DFT results

PBEsol run on α-cristobalite SiO2(101) with 4.9 single silanols per nm², band of the antisymmetric Si-O stretch of O bonded to two Si and Y (one mode per cell) at the reacting site before the step Y-O-H* + HfCl4 → Y-O-HfCl3* + HCl (earlier: YCp3 binds at O-H and loses Cp as CpH, then H2O replaces the grafted group's Cp with OH, releasing CpH (twice)), 1.6 nm² cell (remark: such values missed their lab check in r2SCAN+rVV10; one OH had gained or lost an atom beforehand, which the equation doesn't show) finished: wave number (harmonic) = 1031 cm^-1
r2SCAN run on zinc telluride (ZnTe), phosphorus–hydrogen defect pair (P_Te–H_i), charge 0, C3v symmetry, local vibrational mode: the 4th highest of 7 found about its light atoms (remark: the defect has a further local mode, which wasn't calculated) finished: wave number within the harmonic approximation = 244 cm^-1
rev-vdW-DF2 run on hydroxylated monoclinic ZrO2(-111), with 4.5 bridging OH per nm², band of the Zr-O stretch of O bonded to Hf and Zr (mixed with the antisymmetric Zr-O stretch of O bonded to Hf and three Zr; the lower in wavenumber of 2 such; one mode per cell) at the reacting site after the step O-H* + O-HfCl3* → (O)2HfCl2* + HCl (earlier: HfCl4 binds at O-H and loses Cl as HCl), 1.3 nm² cell (remark: such values missed their lab check in r2SCAN+rVV10; the product may have lower forms; less sure, as it couples to atoms that were held) finished: wave number (harmonic) = 640 cm^-1
r2SCAN run on 2H-molybdenum disulphide (P63/mmc), fluorine–nitrogen defect pair (F_S–N_S), 2H polytype, at the measured lattice, charge 0, C3v symmetry, local vibrational mode: the highest of 3 finished: wave number within the harmonic approximation = 614 cm^-1, ν̃_harm (¹⁴N → ¹⁵N at the defect's N) = 598 cm^-1
RPBE at r2SCAN's lattice run on wurtzite GaN (P63mc), B on Ga's site next to P on N's site, charge 0, Cs symmetry, local vibrational mode: the highest of 7 finished: wave number within the harmonic approximation = 835 cm^-1
r2SCAN+rVV10 run on a-HfO2 (6.7 OH/nm²), band of the O-H stretch of OH bonded to two Hf (one mode per cell) at the reacting site before the step O-H* + HfCl4 → O-HfCl3* + HCl, 1.2 nm² cell (remark: such values missed their lab check in r2SCAN+rVV10; one small patch, and a learned potential made the glass) finished: wave number (harmonic) = 3816 cm^-1, anharmonic frequency (Morse estimate) = 3628 cm^-1, ν̃_harm with H replaced by ²H = 2779 cm^-1
r2SCAN+rVV10 run on clean (0001) surface of ruthenium, band of the wag of H bonded to Ru and Si (the lower in wavenumber of 2 such; one mode per cell) at the reacting site before the step SiH3* → SiH2* + H* (earlier: SiH4 dissociates at its bond to H), 1.0 nm² cell (remark: such values missed their lab check in r2SCAN+rVV10; other bonds also changed, which the equation doesn't show) finished: wave number (harmonic) = 352 cm^-1
RPBE at r2SCAN's lattice run on bromellite (beryllium oxide), boron–hydrogen defect pair (B_Be–H_i), charge -4, C1 symmetry, local vibrational mode: the highest of 2, mainly a stretch of B-H (remark: the structure may be metastable in r2SCAN) finished: wave number within the harmonic approximation = 2834 cm^-1
rev-vdW-DF2 run on hydroxylated h-La2O3(0001) (10.0 OH nm⁻²), band of the O-H stretch of OH bonded to Hf and La (one mode per cell) at the reacting site after the step O-H* + O-HfCl3* → (O)2HfCl2* + HCl (earlier: HfCl4 binds at O-H and loses Cl as HCl), 1.2 nm² cell (remark: such values missed their lab check in r2SCAN+rVV10; one of several forms of this termination; the product may have lower forms) finished: wave number (harmonic) = 3677 cm^-1
r2SCAN+rVV10 run on otherwise clean Si0.75Ge0.25(001)-2×1, band of the Si-Cl stretch of Cl bonded to Si (one mode per cell) at the reacting site before the step Cl* + H* → HCl(g) (at the two atoms of one dimer (Si-Cl and Si-H)), 2.4 nm² cell finished: wave number (harmonic) = 521 cm^-1, ν̃_harm with H replaced by ²H = 533 cm^-1
rev-vdW-DF2 run on clean (111) surface of rhodium, band of the C-H stretch of CH3 bonded to N (the lower in wavenumber of 2 such; 2 modes per cell) at the reacting site before the step NMe2* + H* → HNMe2 (earlier: HNMe2 dissociates at a bond to H), 1.0 nm² cell (remark: such values missed their lab check in r2SCAN+rVV10) finished: harmonic band position averaged over modes with intensities as weights = 2762 cm^-1
PBEsol run on (110)-oriented germanium with hydrogen surface termination outside the reaction site, band of the Ge-H stretch of GeH bonded to three Ge (one mode per cell) beside the reacting site before the step GeH4(g) → GeH3* + H* (at two bonded surface atoms (bare Ge and bare Ge)), 1.4 nm² cell finished: wave number (harmonic) = 1958 cm^-1
r2SCAN+rVV10 run on (2×1) Si(001) with H termination everywhere else, band of the O-H stretch of OH bonded to Si (one mode per cell) at the reacting site after the step H2O(g) → OH* + H* (at the two atoms of one dimer (bare Si and bare Ge)), 2.4 nm² cell (remark: the product may have lower forms) finished: wave number (harmonic) = 3813 cm^-1, anharmonic frequency (Morse estimate) = 3624 cm^-1, ν̃_harm with H replaced by ²H = 2776 cm^-1
rev-vdW-DF2 run on a-InGaZnO4 (6.9 OH/nm²), band of the Zr-Cl stretch of Cl bonded to Zr (one mode per cell) at the reacting site after the step O-ZrCl3* + H2O → O-ZrCl2(OH)* + HCl (earlier: ZrCl4 binds at O-H and loses Cl as HCl), 1.2 nm² cell (remark: such values missed their lab check in r2SCAN+rVV10; one small patch, and a learned potential made the glass; other bonds also changed, which the equation doesn't show; the product may have lower forms) finished: wave number (harmonic) = 390 cm^-1
r2SCAN+rVV10 run on β-Si3N4(0001) (NH2: 6.0 nm⁻², NH: 6.0 nm⁻²), band of the symmetric N-H stretch of weakly hydrogen-bonded NH2 bonded to Si (one mode per cell) at the reacting site after the step N-H* + Ru(EtCp)(dmpd) → N-Ru(EtCp)* + Hdmpd (dmpd = 2,4-dimethylpentadienyl), 1.5 nm² cell (remark: such values missed their lab check in r2SCAN+rVV10; the product may have lower forms) finished: wave number (harmonic) = 3451 cm^-1, ν̃_harm with H replaced by ²H = 2498 cm^-1
RPBE at r2SCAN's lattice run on 4H-silicon carbide, boron–oxygen defect pair (B_Si–O_i), 4H polytype, charge 0, C1 but nearly Cs symmetry, local vibrational mode: the 3rd highest of 3 (remark: may lie within the host's longitudinal optical band) finished: wave number within the harmonic approximation = 975 cm^-1
PBEsol run on clean (110) surface of molybdenum, band of the umbrella of CH3 bonded to In (one mode per cell) at the reacting site after the step InMe3 → InMe2* + Me*, 1.1 nm² cell (remark: such values missed their lab check in r2SCAN+rVV10; the product may have lower forms) finished: wave number (harmonic) = 1108 cm^-1
PBEsol run on bare Ir(111), band of the Mo-O stretch of O bonded to Ir and Mo (one mode per cell) at the reacting site after the step MoOCl4 → MoOCl3* + Cl*, 1.0 nm² cell (remark: such values missed their lab check in r2SCAN+rVV10; the product may have lower forms) finished: wave number (harmonic) = 762 cm^-1
PBEsol run on tungstenite (tungsten disulfide) (P63/mmc), molybdenum–hydrogen defect pair (Mo_W–H_i), 2H polytype, at the measured lattice, charge -1, Cs symmetry, local vibrational mode: the 2nd highest of 4, a bend or wag of H across its bond to S finished: wave number within the harmonic approximation = 756 cm^-1
PBEsol at r2SCAN's lattice run on cubic diamond (carbon), carbon–carbon defect pair (C_i–C_i), charge 0, C1 symmetry, local vibrational mode: the 3rd highest of 5 found about its light atoms, mostly of atoms other than the defect's C and C (remark: the defect has a further local mode, which wasn't calculated) finished: wave number within the harmonic approximation = 1711 cm^-1
PBEsol run on hydroxylated α-Al2O3(0001) surface with 15.3 bridging OH groups per nm², band of the bend of OH bonded to two Al (the highest in wavenumber of 3 such; 6 modes per cell) at the reacting site before the step O-H* + HfBr4 → O-HfBr3* + HBr, 1.4 nm² cell (remark: such values missed their lab check in r2SCAN+rVV10) finished: harmonic band position averaged over modes with intensities as weights = 900 cm^-1
RPBE at r2SCAN's lattice run on aluminum nitride (AlN), silicon–titanium defect pair (Si_Al–Ti_Al), charge -1, C1 symmetry, local vibrational mode: the only one, mainly a stretch of N-Si finished: wave number within the harmonic approximation = 949 cm^-1
r2SCAN run on indium phosphide (InP), oxygen–phosphorus defect pair (O_P–P_In), charge +3, C3v symmetry, local vibrational mode: the 4th highest of 5 found about its light atoms, mostly of atoms other than the defect's O and P, in a phonon gap (remark: its lab check passed, but had no case like this) finished: wave number within the harmonic approximation = 269 cm^-1
PBEsol run on clean (110) surface of tungsten, band of the Mo-Cl stretch of Cl bonded to Mo (one mode per cell) at the reacting site after the step MoO2Cl2 → MoO2Cl* + Cl*, 1.1 nm² cell (remark: such values missed their lab check in r2SCAN+rVV10; the product may have lower forms) finished: wave number (harmonic) = 380 cm^-1